Calculated properties

r2SCAN+rVV10 gives HgCsGeSe3 (#12) an electron mass (along b) of 0.30 m_e, an electron mass (at 4° from c) of 0.40 m_e and an electron mass (at 4° from the normal to the bc plane) of 2.7 m_e.